Calculated properties

Q: What does HSE06+MBD-FI (on r²SCAN+D3's structures) give for GaTeBr in #58 (scheme: MBD-FI, parts: layers)?
A: The exfoliation energy at the HSE06+MBD-FI level is 10.5 meV Å⁻².

Task: estimate the HSE06+MBD-FI (on r²SCAN+D4's structures) result for BiAsO₃ in #33 (scheme: MBD-FI, parts: layers).
Answer: exfoliation energy at the HSE06+MBD-FI level 16.2 meV Å⁻²